bare Ge(100) slab with p(2×2) dimer buckling, Hf atom (in C6H18HfN3; bonded to 2 N and 2 H, and to 2 Ge of the surface) of the adsorbed product of the step Hf(NMe2)3* → Hf(NMe2)2* + NMe2* (earlier: Hf(NMe2)4 dissociates at its bond to NMe2), at a coverage of 0.78/nm² by r2SCAN+rVV10 (remark: the product may have lower forms) => shortest bond length Hf-N 2.00 Å, longest bond length Hf-N 2.09 Å, shortest bond length Hf-H 2.16 Å, longest bond length Hf-H 2.21 Å, shortest bond length Hf-Ge (to the surface) 2.64 Å, longest bond length Hf-Ge (to the surface) 2.77 Å
a-HfO2 with OH coverage of 6.7 nm⁻², Hf atom (in C4H12HfN2; bonded to 2 N, and to 4 O of the surface) of the adsorbed product of the step O-H* + O-Hf(NMe2)3* → (O)2Hf(NMe2)2* + HNMe2 (earlier: Hf(NMe2)4 binds at O-H and loses NMe2 as HNMe2), at a coverage of 0.84/nm² by r2SCAN+rVV10 (remark: one small patch, and a learned potential made the glass; the product may have lower forms) => shortest bond length Hf-N 2.04 Å, longest bond length Hf-N 2.28 Å, shortest bond length Hf-O (to the surface) 1.95 Å, longest bond length Hf-O (to the surface) 2.33 Å, height above the adsorbate-free surface's top heavy atom -0.7 Å
clean bixbyite In2O3(111) surface, Hf atom (bonded to 4 N, and to O of the surface) of intact adsorbed Hf(NEtMe)4, at a coverage of 0.56/nm² by r2SCAN+rVV10 => shortest bond length Hf-N 2.01 Å, longest bond length Hf-N 2.21 Å, bond length Hf-O (to the surface) 2.19 Å, height above the adsorbate-free surface's top heavy atom 1.8 Å